First-principles data

* CuHg₂BS₄ (space group I-4): r2SCAN energy of formation -0.33 eV/atom
* In₆P₂As₃Sb (space group Pmm2): r2SCAN energy of formation -0.34 eV/atom
* Sc₂HfB₆ (space group P6/mmm): MACE-MPA-0 (machine-learned potential) (remark: without LO-TO splitting) top optical phonon 744 cm-1
* NiAl2O4 (space group I41/amd), As substituting for Al, 1 in 8: r2SCAN density of states within about 0.4 eV of the Fermi level 0.236 states/eV per atom, spin polarisation near the Fermi level -87.09 %, net spin moment of the cell 7.999 μB, largest spin moment on one atom 1.668 μB